DFT results

A neutral C atom on Sb's site in adsorbate-free GaSb(110) (1.58 nm² simulation cell) was studied in r2SCAN+rVV10 (remark: this method missed its lab check), where its segregation energy from the sixth atomic layer to the top atomic layer, negative if favourable equals 0.09 eV, its segregation energy from the sixth atomic layer to the second atomic layer, negative if favourable equals -0.33 eV, its E(layer 3) − E(layer 6) equals 0.06 eV and its E_seg, 6th → 4th layer (negative if favorable) equals -0.06 eV.
A neutral Al atom on Ga's site in clean GaAs(110) (ε_∥ = −3.0%) (1.27 nm² simulation cell) was studied in ωB97M-V//r2SCAN+rVV10 (remark: r2SCAN+rVV10 missed its lab check), where its segregation energy from the sixth atomic layer to the top atomic layer, negative if favourable equals 0.21 eV, its segregation energy from the sixth atomic layer to the second atomic layer, negative if favourable equals -0.03 eV, its E(layer 3) − E(layer 6) equals 0.01 eV and its E_seg, 6th → 4th layer (negative if favorable) equals 0.00 eV.